Relaxed structures from a DFT study of the gas-phase protolysis W(NH2)Cl4 + NH3 → W(NH2)2Cl3 + HCl

They can include metastable forms and fragments. Learned potentials proposed many of the starting structures.

The reactants' complex (4 Cl, 5 H, 2 N and 1 W atoms, doublet), relaxed in ωB97X-D3(BJ):
12
pbc="F F F"
W -0.211 0.293 0
Cl 1.15 1.28 1.606
Cl -1.141 -1.064 1.629
Cl 1.241 0.979 -1.661
Cl -1.585 -0.69 -1.597
N -1.385 1.785 0.083
H -1.239 2.582 0.692
H -2.229 1.867 -0.472
N 1.191 -1.543 -0.068
H 1.905 -1.443 -0.784
H 0.653 -2.383 -0.26
H 1.649 -1.662 0.832
